Simulation summary

Q: What does ωB97M-V/SMD//B3LYP-D4 give for Si–H oxidation in Si(GeH3)2(SiH3)–H (SiGe model cluster) by HO2⁻(aq) (stepwise oxidation mechanism, 3 additional explicit waters, etchant concentration 1 mol/L) (remark: this method missed its lab check; probably too high, as this functional overestimates saddles with a long O-O bond)?
A: The ΔG‡ of TS2 measured from the separated reactants at 25 °C (H–O formation with Si–H and O–O scission) is 96.0 kJ/mol.

Task: estimate the LC-ωPBE-D3(BJ)/SMD//B3LYP-D4 result for the aqueous cleavage of the Si-F bond of Si(OSiH3)3-F (a cluster model of fluorinated SiO2) by water (helped by NH4⁺) (3 further explicit waters, etchant at 1 mol/L, associative path) (remark: this method missed its lab check; in ωB97M-V/SMD it lies below a neighboring minimum, so is no barrier from that side).
Answer: Gibbs energy ΔG of transition state 2 (transfer of hydrogen) relative to the infinitely separated reactants at 25 °C 54.3 kJ/mol

Q: What does ωB97M-V/SMD//B3LYP-D4 give for Zr–N bond scission by HCl(aq) in the Zr(OH)3-NHZr(OH)3 cluster model of an oxidized Zr nitride surface (3 more waters included explicitly, 1 mol dm⁻³ etchant with its components already associated, metal first takes up the new ligand) (remark: this method missed its lab check; no saddle was found, so a constrained structure stands in for it; includes the metal's uptake of water; the metal may hold too few waters; forms with a further bridge, which can be much lower, were left out)?
A: The Gibbs energy at 25 °C of the second transition state, where the zirconium–nitrogen bond breaks, referenced to infinitely separated reactants is -123.6 kJ/mol.

Q: What does ωB97M-V/SMD//B3LYP-D4 give for the oxidation of the Si–Ge linkage in the SiGe model compound Si(OH)3–GeH3 with AcOOH in H2O (stepwise oxidation mechanism, 3 additional explicit waters, etchant concentration 1 mol/L) (remark: this method missed its lab check; in ωB97M-V/SMD it lies below a neighboring minimum, so is no barrier from that side)?
A: The Gibbs energy ΔG of transition state 2 (transfer of hydrogen) relative to the infinitely separated reactants at 25 °C is 58.1 kJ/mol.

Task: estimate the LC-ωPBE-D3(BJ)/SMD//B3LYP-D4 result for OH⁻-mediated Si–Ge bond scission in the SiGe model cluster SiH2(GeH3)-GeH3 in water (3 additional explicit water molecules, 1 M etchant, associative mechanism) (remark: this method missed its lab check; no saddle was found, so a constrained structure stands in for it; in ωB97M-V/SMD it lies below a neighboring minimum, so is no barrier from that side).
Answer: Gibbs energy at 25 °C of the second transition state, where the silicon–germanium bond breaks, referenced to infinitely separated reactants 50.3 kJ/mol

Q: What does PBE0-D3(BJ)/SMD//B3LYP-D4 give for HF-mediated Si–N bond scission in aqueous solution at a SiF-NH vertex of the Si4(NH)6 cage (silicon nitride cluster model, H on the other vertices) (3 additional explicit water molecules, 1 M etchant, associative mechanism) (remark: this method missed its lab check; in ωB97M-V/SMD it lies below a neighboring minimum, so is no barrier from that side)?
A: The Gibbs energy at 25 °C of the second transition state, where the silicon–nitrogen bond breaks, referenced to infinitely separated reactants is -45.3 kJ/mol.

Q: What does r2SCAN-D4/SMD//B3LYP-D4 give for the scission of the Si-N bond of Si(NH2)3-NHSi(OH)3 (a Si3N4 model cluster) by OH⁻ in aqueous solution (3 additional explicit water molecules, 1 M etchant, associative mechanism) (remark: this method missed its lab check; in ωB97M-V/SMD it lies below a neighboring minimum, so is no barrier from that side)?
A: The Gibbs free energy of TS2 (2 H transfers) relative to the separated reactants at 25 °C is 17.8 kJ/mol and the G(TS4) − G(separated reactants) for H transfer at 25 °C is -15.2 kJ/mol.

Task: estimate the r2SCAN-D4/SMD//B3LYP-D4 result for H3O⁺-assisted Si–O bond scission by aqueous HF in the SiF3–OB(OH)2 cluster model of borosilicate glass (1 M pre-complexed etchant, +3 explicit H2O, associative route) (remark: this method missed its lab check; a structure keeps a stray imaginary mode).
Answer: Gibbs energy change from the separated reactants to transition state 2 (formation of the Si–O bond accompanied by hydrogen transfer) at 25 °C 29.7 kJ/mol